{"formula": "bare GaAs(110) surface", "case": "Ga atom (in C2H6Ga; bonded to 2 C, and to As of the surface) of reacted GaMe3 (split into C2H6Ga (on As) and CH3 (on Ga)), adsorbed at a surface density of 0.74 × 10¹⁴ per cm²", "xc": "r2SCAN ΔSCF on r2SCAN+rVV10 geometries", "remark": "its lab check passed, but had no case like this; other products may be lower", "core-level Ga 2p3/2 binding-energy shift (relative to the substrate's own line) [eV]": 0.58, "initial-state part of the Ga 2p3/2 shift (relative to the substrate's own line) [eV]": -0.09, "final-state (screening) part of the Ga 2p3/2 shift (relative to the substrate's own line) [eV]": 0.67}
{"formula": "hcp Ru(0001) / RuAl(110) (CsCl type) junction", "case": "bottom layer first, 15 lower to 8 upper surface cells, strain at most 2%, close-packed rows parallel", "xc": "LAK + Landauer transport", "remark": "the same calculation in r2SCAN missed its lab check on sharp joins of pure metals; an idealized interface", "specific resistance [fΩ m²]": 1.21, "mean electron reflection probability (incident from the lower Ru) [%]": 68.2, "mean electron reflection probability (incident from the upper RuAl) [%]": 60.3, "Landauer conductance per area [×10¹⁵ S/m²]": 0.5323}
{"formula": "gaseous Rh(thd)", "case": "name: (2,2,6,6-tetramethyl-3,5-heptanedionato)rhodium", "xc": "binary-encounter-Bethe (BEB) theory on Hartree-Fock orbitals with an ωB97M-V threshold", "remark": "not checked against measurements; Hartree-Fock's electronic state may differ from DFT's; a ground state's spin is unsure; spin-contaminated", "total electron-impact ionization cross section at 8 eV [Å²]": 0.256, "total electron-impact ionization cross section at 10 eV [Å²]": 0.868, "total electron-impact ionization cross section at 12 eV [Å²]": 1.96, "total electron-impact ionization cross section at 15 eV [Å²]": 4.88, "total electron-impact ionization cross section at 20 eV [Å²]": 12.2, "total electron-impact ionization cross section at 30 eV [Å²]": 23.4}
{"formula": "niccolite (NiAs)", "case": "r2SCAN-relaxed structure", "xc": "r²SCAN", "remark": "the lattice has imaginary phonons at 295 K in one or more functionals", "mean Fermi velocity [×10⁵ m/s]": 7.64}
{"formula": "scission of chemisorbed CH3CH(CH3)C(CH3)CH3 into adsorbed CH3C(CH3)C(CH3)CH3 and adsorbed H on CsCl-type RuSi(110) with Ru/Si termination", "xc": "optB88-vdW//rev-vdW-DF2", "remark": "not checked against measurements", "reaction energy (each species adsorbed separately) [eV]": 0.17}
{"formula": "bare NiSi(010), in the setting Pnma, whose b is the shortest axis", "case": "Cl atom (bonded to Si of the surface; one of 2 alike) of reacted Cl2 (split into 2 × Cl (on Si)), coverage 0.89 per nm²", "xc": "r2SCAN+rVV10", "remark": "the thin slab distorts; the surface is metastable, as it has a lower form; other products may be lower", "bond length Cl-Si (to the surface) [Å]": 2.09, "height above the adsorbate-free surface's top heavy atom [Å]": 2.1}
{"formula": "wurtzite InN", "sg": "P63mc", "case": "Mg on In's site, charge -1, no free-carrier scattering, 1e20 defects/cm³, averaged over directions", "xc": "PBEsol (partly with r2SCAN force constants) + T-matrix and Boltzmann transport", "remark": "the same calculation in r2SCAN missed its lab check on dopants that give free carriers; the defect's scattering is probably a little low; the host's gap nearly or wholly closes in this functional", "lattice thermal conductivity at 300 K (free paths limited by boundaries to 20 nm) [W/(m K)]": 9.67, "lattice thermal conductivity at 300 K (free paths limited by boundaries to 100 nm) [W/(m K)]": 21.4, "lattice thermal conductivity at 300 K (free paths limited by boundaries to 1000 nm) [W/(m K)]": 41.6}
{"formula": "a-InGaO (In:Ga = 1:2)", "case": "Ga atom (bonded to 4 O; 2.94 Å from the defect) at an O vacancy holding one H (charge -1; as H on metal; the missing O was bonded to 4 Ga; nearest metals Ga at 1.7 Å, Ga at 2.0 Å, Ga at 2.2 Å, Ga at 2.2 Å and Ga at 3.3 Å)", "xc": "r²SCAN", "remark": "such values missed their lab check; a learned potential made the glass; it may ionize in a larger cell; metals trap two of the electrons, and in HSE06 such forms are almost never as stable as charge +1", "quadrupole coupling C_Q of ⁷¹Ga [MHz]": 7.4, "field-gradient asymmetry η": 0.62}
{"formula": "3C-SiC", "sg": "F-43m", "case": "Na_i, in the lowest-energy configuration along its migration path", "xc": "r²SCAN", "remark": "not checked against measurements", "isotropic principal value of the elastic dipole (positive if it expands the crystal) (charge +1, Fermi level at the valence band top) [eV]": 20.7}
{"formula": "asymmetric 33.6° grain boundary (-2 -13 5)/(-3 -3 2) (Σ33) in CsCl-type RuAl", "xc": "RPBE", "remark": "not checked against measurements", "grain boundary energy [J/m²]": 1.49}
{"formula": "CoSi", "sg": "P2_13", "case": "Si_Co", "xc": "LAK + defect scattering theory", "remark": "not checked against measurements; only the initial slope, as a whole at.% may add far less; may not be converged with the cell's size", "residual resistivity in the dilute limit [μΩ cm per at.%]": 3670}
{"formula": "an adlayer of NH2 on Al/Co-terminated CoAl(110)", "case": "0.91 nm² cell", "xc": "rev-vdW-DF2", "remark": "not checked against measurements; the program warned about an electronic state", "mean formation energy per adsorbate (6.6 per nm², against NH3(g) and H2(g)) [eV]": -0.54}